Computed values

cubic V3NiN in No. 221, on the lattice of V3PtN | BEEF-vdW | density of states within about 0.2 eV of the Fermi energy 1.073 states/eV per atom | polycrystalline shear modulus in the Voigt-Reuss-Hill approximation 79.07 GPa | Hill-averaged Young's modulus 207.4 GPa | C11 325.2 GPa | C12 112.6 GPa | C44 64.76 GPa